Calculated properties

Task: estimate the r2SCAN+rVV10 result for SrLaAsTe (R3m).
Answer: Sr-site V_zz -0.60 ×10²¹ V/m², η of the EFG at Sr 0.00, absolute value of the nuclear quadrupole coupling constant of strontium 4.44 MHz, highest nuclear quadrupole resonance frequency of strontium 0.740 MHz, La-site V_zz 2.29 ×10²¹ V/m² and η of the EFG at La 0.00